Simulation summary

NbOCl3 (space group P-421m) by r²SCAN+rVV10 → nearest-neighbour Nb–O distance 1.78 angstrom, nearest-neighbour Nb–Cl distance 2.28 angstrom
CsTe2F9 (space group P-1) by r²SCAN+rVV10 → nearest-neighbour Te–F distance 1.88 angstrom, nearest-neighbour Cs–F distance 2.95 angstrom
LaNi2Ga intermetallic (space group R-3m) by DFT-r2SCAN → nearest-neighbour Ni–Ga distance 2.44 angstrom, nearest-neighbour La–Ni distance 2.83 angstrom
VOI (space group Pmmn) by r²SCAN+U+rVV10 → nearest-neighbour V–O distance 1.97 angstrom, nearest-neighbour V–I distance 2.73 angstrom
LaFeSi2 (space group Cmcm) by DFT-r2SCAN → nearest-neighbour Fe–Si distance 2.34 angstrom, distance between nearest silicon atoms 2.41 angstrom, nearest-neighbour La–Si distance 3.17 angstrom
Ta2NbMn intermetallic (space group P4/mmm) by DFT-r2SCAN → nearest-neighbour Ta–Mn distance 2.68 angstrom, nearest-neighbour Ta–Nb distance 2.84 angstrom
TaMo6 (space group C2/m) by DFT-r2SCAN → distance between nearest molybdenum atoms 2.72 angstrom, nearest-neighbour Ta–Mo distance 2.76 angstrom
YMg6Ag2 intermetallic (space group P4/mmm) by DFT-r2SCAN → distance between nearest silver atoms 2.65 angstrom, nearest-neighbour Mg–Ag distance 2.74 angstrom, distance between nearest magnesium atoms 3.06 angstrom, nearest-neighbour Y–Ag distance 3.33 angstrom
rubidium thallium tantalum telluride RbTl2TaTe4 (space group I222) by r²SCAN+rVV10 → nearest-neighbour Ta–Te distance 2.61 angstrom, nearest-neighbour Tl–Te distance 3.19 angstrom, nearest-neighbour Rb–Te distance 3.87 angstrom
SrMgZnIn2 intermetallic (space group I-4m2) by DFT-r2SCAN → nearest-neighbour Mg–In distance 2.83 angstrom, nearest-neighbour Zn–In distance 2.83 angstrom, nearest-neighbour Sr–In distance 3.55 angstrom
dysprosium palladium silicide DyPd2Si2 (space group I4/mmm) by DFT-r2SCAN → distance between nearest silicon atoms 2.32 angstrom, nearest-neighbour Pd–Si distance 2.45 angstrom, nearest-neighbour Dy–Si distance 3.14 angstrom
Tl2Cr2O7 (space group P-1) by DFT-r2SCAN → nearest-neighbour Cr–O distance 1.61 angstrom, nearest-neighbour Tl–O distance 2.71 angstrom
LaY2AlC (space group P4/mmm) by DFT-r2SCAN → nearest-neighbour Y–C distance 2.47 angstrom, nearest-neighbour La–C distance 2.58 angstrom, nearest-neighbour La–Al distance 3.49 angstrom
Ba2SrNbO6 (space group P21/c) by DFT-r2SCAN → nearest-neighbour Nb–O distance 1.99 angstrom, nearest-neighbour Sr–O distance 2.44 angstrom, nearest-neighbour Ba–O distance 2.68 angstrom
SrCa3Rh8 intermetallic (space group R3m) by DFT-r2SCAN → distance between nearest rhodium atoms 2.65 angstrom, nearest-neighbour Ca–Rh distance 3.08 angstrom, nearest-neighbour Sr–Rh distance 3.13 angstrom
rubidium lead plutonium oxide RbPb2PuO6 (space group R3) by r²SCAN+U → nearest-neighbour Pu–O distance 2.01 angstrom, nearest-neighbour Pb–O distance 2.40 angstrom, nearest-neighbour Rb–O distance 2.72 angstrom
Cs2SbAs2 (space group Fmmm) by r²SCAN+rVV10 → distance between nearest arsenic atoms 2.38 angstrom, nearest-neighbour Sb–As distance 2.58 angstrom, nearest-neighbour Cs–As distance 3.83 angstrom
La3Mg7Ga4 intermetallic (space group C2/m) by DFT-r2SCAN → nearest-neighbour Mg–Ga distance 2.75 angstrom, nearest-neighbour La–Ga distance 3.29 angstrom
silver copper neptunium oxide Ag2CuNpO6 (space group C2/m) by r²SCAN+U → nearest-neighbour Cu–O distance 1.86 angstrom, nearest-neighbour Np–O distance 1.86 angstrom, nearest-neighbour Ag–O distance 2.22 angstrom
Hf2TaBi intermetallic (space group P4/mmm) by DFT-r2SCAN → nearest-neighbour Hf–Ta distance 3.00 angstrom, nearest-neighbour Hf–Bi distance 3.08 angstrom
Ga2HfBr4Cl2 (space group C2/m) by r²SCAN+rVV10 → nearest-neighbour Hf–Cl distance 2.42 angstrom, nearest-neighbour Hf–Br distance 2.62 angstrom, nearest-neighbour Ga–Br distance 2.95 angstrom
sodium niobium boride NaNbB4 (space group P6/mmm) by DFT-r2SCAN → distance between nearest boron atoms 1.76 angstrom, nearest-neighbour Nb–B distance 2.43 angstrom, nearest-neighbour Na–B distance 2.79 angstrom
CsPuBr2Cl6 (space group P-1) by r²SCAN+U → distance between nearest bromine atoms 2.34 angstrom, nearest-neighbour Pu–Cl distance 2.51 angstrom, nearest-neighbour Cs–Cl distance 3.51 angstrom
cesium cerium fluoride Cs3CeF7 (space group Cm) by DFT-r2SCAN → nearest-neighbour Ce–F distance 2.22 angstrom, nearest-neighbour Cs–F distance 2.91 angstrom
LiCaTa2O6F (space group Imma) by DFT-r2SCAN → nearest-neighbour Ta–O distance 1.96 angstrom, nearest-neighbour Li–F distance 2.19 angstrom, nearest-neighbour Ca–F distance 2.29 angstrom
yttrium tungsten manganese silicide YWMnSi2 (space group I-4m2) by DFT-r2SCAN → distance between nearest silicon atoms 2.43 angstrom, nearest-neighbour Mn–Si distance 2.49 angstrom, nearest-neighbour W–Si distance 2.49 angstrom, nearest-neighbour Y–Si distance 3.04 angstrom
La2AuAl2 (space group C2/m) by DFT-r2SCAN → nearest-neighbour Au–Al distance 2.68 angstrom, nearest-neighbour La–Au distance 3.23 angstrom, nearest-neighbour La–Al distance 3.24 angstrom
nickel tantalum telluride NiTa4Te4 (space group Pbam) by r²SCAN+rVV10 → distance between nearest nickel atoms 2.36 angstrom, nearest-neighbour Ni–Ta distance 2.59 angstrom, nearest-neighbour Ta–Te distance 2.84 angstrom
IrPdZnAl intermetallic (space group P4mm) by DFT-r2SCAN → nearest-neighbour Ir–Al distance 2.55 angstrom, nearest-neighbour Ir–Zn distance 2.63 angstrom, nearest-neighbour Pd–Al distance 2.63 angstrom
Ag3RuI2Cl6 (space group C2/m) by r²SCAN+rVV10 → nearest-neighbour Ru–Cl distance 2.33 angstrom, nearest-neighbour Ag–I distance 2.76 angstrom, nearest-neighbour Ag–Cl distance 2.78 angstrom
Y2HfCo2 (space group Immm) by DFT-r2SCAN → distance between nearest cobalt atoms 2.29 angstrom, nearest-neighbour Hf–Co distance 2.56 angstrom, nearest-neighbour Y–Co distance 2.92 angstrom
YAu4ZnAl2 (space group R-3m) by DFT-r2SCAN → nearest-neighbour Au–Al distance 2.63 angstrom, nearest-neighbour Au–Zn distance 2.70 angstrom, nearest-neighbour Y–Au distance 3.03 angstrom